Calculated properties

cubic BaCd in #221 by LAK → density of states within about 0.4 eV of the Fermi energy 0.867 states/eV per atom
trigonal MoVSeTe₃ in #156 by LDA (remark: doubtful: the average over energy may be far from the value at the Fermi level itself, and can even change the other way) → density of states within about 0.4 eV of the Fermi energy 0.414 states/eV per atom
monoclinic RuIr₆ in #12, neutral missing iridium atom (V(Ir)) (next to 11 Ir and 1 Ru), supercell of 28 atoms by PBEsol → density of states within about 0.4 eV of the Fermi energy 0.952 states/eV per atom
tetragonal FeNi₂Ge in #123 by PBE (remark: not the ground state) → density of states within about 0.4 eV of the Fermi energy 0.802 states/eV per atom, spin polarization P close to the Fermi level -50.04 %, largest atomic spin magnetic moment 2.081 μ_B
orthorhombic Hf₅Zr₂N₇ in #71 by PBEsol → density of states within about 0.4 eV of the Fermi energy 0.277 states/eV per atom
Y2TeSe in R-3m, neutral Se vacancy, 28-atom cell by PBEsol → density of states within about 0.4 eV of the Fermi energy 0.530 states/eV per atom
sudovikovite (PtSe₂), neutral antisite selenium on the platinum sublattice (Se(Pt)), 27-atom simulation cell, +1.5% equibiaxial strain parallel to (0001) by PBE (remark: doubtful: the average over energy may be far from the value at the Fermi level itself, and can even change the other way) → density of states within about 0.4 eV of the Fermi energy 0.344 states/eV per atom
trigonal Ti₃Ta₃Ru₄Cu₂ in #164, neutral missing ruthenium atom (V(Ru)) (8-fold site), supercell of 36 atoms by PBE → density of states within about 0.4 eV of the Fermi energy 0.643 states/eV per atom